## HfZrSi2O8 (I-4m2), Bi substituting for Hf, 1 in 4
r2SCAN results
remark: doubtful: it includes the strain energy of another functional's geometry
ΔE_sub: 9.5 eV

## HfZrN₂ (P6̄m2, No. 187), Sc-for-Zr substitution, on 1 of 9 sublattice sites
vdW-DF-C09 results
remark: doubtful: it includes the strain energy of another functional's geometry
ΔE_sub: -0.2 eV

## Hf2ZrS2Se4 (Cm), As substituting for Se (site 4 of 4), 1 in 12
SevenNet-0+D3(BJ) (machine-learned potential) results
ΔE_sub: 1.7 eV

## SnC (P3m1, No. 156), Sb-for-Sn substitution (site 1 of 5), on 1 of 15 sublattice sites
PET-OMat-S (machine-learned potential) results
ΔE_sub: 0.9 eV

## Cu2ZnSnSe4 (I-42m), P substituting for Se, 1 in 16
LDA results
remark: doubtful: it includes the strain energy of another functional's geometry
ΔE_sub: 0.7 eV

## SiPb (P63mc), In substituting for Pb, 1 in 18
PBE results
ΔE_sub: -0.3 eV

## In₂AlSb₃ (I4̄m2, No. 119), Co-for-Al substitution, on 1 of 5 sublattice sites
PET-OMat-S (machine-learned potential) results
ΔE_sub: 1.7 eV

## BaSrCa₂N₂Cl₂ (R3m, No. 160), Te-for-Cl substitution (next to 3 Ca and 3 Sr), on 1 of 8 sublattice sites
SevenNet-l3i5 (machine-learned potential) results
ΔE_sub: 2.3 eV

## In₄P₂AsSb (P4̄2m, No. 111), Si-for-Sb substitution, on 1 of 4 sublattice sites
revTPSS results
remark: doubtful: it includes the strain energy of another functional's geometry
ΔE_sub: 1.0 eV

## Zr₂As₃Se (P4mm, No. 99), Br-for-Se substitution, on 1 of 4 sublattice sites
r2SCAN results
ΔE_sub: 0.9 eV

## Bi3Sb3Se4Te5 (P1), As substituting for Se (next to 3 Bi), 1 in 8
SevenNet-0+D3(BJ) (machine-learned potential) results
ΔE_sub: 0.9 eV

## rock-salt YP (Fm-3m), La substituting for Y, 1 in 16
r2SCAN results
ΔE_sub: 0.4 eV

## Na₂AlInSi₄O₁₂ (C2, No. 5), Li-for-Na substitution (site 2 of 2), on 1 of 4 sublattice sites
r2SCAN results
remark: doubtful: it includes the strain energy of another functional's geometry
ΔE_sub: 0.0 eV

## ZrTe₅ (Cmcm, No. 63), W-for-Zr substitution, on 1 of 6 sublattice sites
PET-OMat-S (machine-learned potential) results
remark: doubtful: it includes the strain energy of another functional's geometry
ΔE_sub: 3.7 eV

## Ga₆As₅Sb (R3, No. 146), Al-for-Ga substitution (site 3 of 4), on 1 of 12 sublattice sites
PBE+D3(BJ) results
remark: doubtful: it includes the strain energy of another functional's geometry
ΔE_sub: -0.2 eV

## rutile-type ZrO2 (P42/mnm), Bi substituting for Zr, 1 in 8
PBE results
remark: doubtful: it includes the strain energy of another functional's geometry
ΔE_sub: 8.4 eV

## Sc₇AlN₈ (Cmmm, No. 65), Hf-for-Sc substitution (site 3 of 3), on 1 of 14 sublattice sites
PET-OMat-S (machine-learned potential) results
ΔE_sub: -0.3 eV

## Li₄TiO₄ (Cmcm, No. 63), Sb-for-Ti substitution, on 1 of 4 sublattice sites
RPBE results
remark: doubtful: it includes the strain energy of another functional's geometry
ΔE_sub: 6.2 eV

## In₂Al₃Sb₅ (Cm, No. 8), Pb-for-Al substitution (site 1 of 3), on 1 of 9 sublattice sites
PBE results
remark: doubtful
ΔE_sub: 0.8 eV

## Cs₂Na₂TeS (P4mm, No. 99), Sb-for-S substitution, on 1 of 4 sublattice sites
r2SCAN results
remark: doubtful: it includes the strain energy of another functional's geometry
ΔE_sub: 2.6 eV

## InGaAlN₃ (Cm, No. 8), Si-for-In substitution (site 1 of 2), on 1 of 6 sublattice sites
PBE results
ΔE_sub: -1.6 eV

## BiSb₃Se₃Te₃ (P1, No. 1), Pb-for-Sb substitution (next to 2 Se and 4 Te), on 1 of 9 sublattice sites
PET-OMat-S+D3(BJ) (machine-learned potential) results
ΔE_sub: -0.4 eV

## HfNbW₂C₃ (R3m, No. 160), Zr-for-Nb substitution, on 1 of 4 sublattice sites
PBE results
ΔE_sub: -0.1 eV

## K₂NiO₂ (I4/mmm, No. 139), P-for-O substitution, biaxial ε∥ = -1% on (001), doping level 1/10
PBEsol results
ΔE_sub: 4.4 eV

## Al4SbAs3 (P-43m), P substituting for Sb, 1 in 4
optB86b-vdW results
remark: doubtful: it includes the strain energy of another functional's geometry
ΔE_sub: -1.2 eV

## PbHfO₃ (Pbam, No. 55), In-for-Pb substitution (4-fold site), on 1 of 8 sublattice sites
PBEsol results
ΔE_sub: 0.9 eV

## HgZn₂S₂Se (P3m1, No. 156), Te-for-Se substitution (next to 4 Hg), on 1 of 6 sublattice sites
r2SCAN results
remark: doubtful: it includes the strain energy of another functional's geometry
ΔE_sub: 0.4 eV

## Si₇C (P4̄3m, No. 215), P-for-C substitution, on 1 of 4 sublattice sites
r2SCAN results
remark: doubtful: it includes the strain energy of another functional's geometry
ΔE_sub: -1.5 eV

## SnSi₃ (R3̄m, No. 166), Al-for-Sn substitution, on 1 of 8 sublattice sites
r²SCAN+SOC results
remark: doubtful: it includes the strain energy of another functional's geometry
ΔE_sub: -0.1 eV

## ZrP₂ (Pnma, No. 62), Hf-for-Zr substitution, on 1 of 8 sublattice sites
PBE results
ΔE_sub: 0.2 eV

## 1T-NiTe₂ (P3̄m1, No. 164), Pb-for-Ni substitution, on 1 of 9 sublattice sites
MACE-MPA-0 (machine-learned potential) results
ΔE_sub: 1.5 eV

## PtSTe (P3m1, No. 156), Cl-for-Te substitution, on 1 of 9 sublattice sites
PBEsol results
ΔE_sub: 0.5 eV